{"formula": "rhombohedral ordered Sn₀.₅Ge₀.₅Te", "sg": "R3m, rhombohedral", "case": "two-dimensional crystal, 1 ML", "xc": "LDA", "remark": "doubtful: it includes the strain energy of another functional's geometry", "formation energy per atom [eV/atom]": 0.00}
{"formula": "triclinic Ag₄Zn₄Al₃GaTe₁₂", "sg": "P1, triclinic", "xc": "r²SCAN", "formation energy per atom [eV/atom]": -0.45}
{"formula": "tetragonal yttrium iron boride YFeB", "sg": "P4/nmm, tetragonal", "xc": "MACE-MPA-0 (machine-learned potential)", "formation energy per atom [eV/atom]": -0.38}
{"formula": "Tl5Br4I", "sg": "C2/m", "xc": "r2SCAN-L", "remark": "doubtful: it includes the strain energy of another functional's geometry", "formation energy per atom [eV/atom]": -1.03}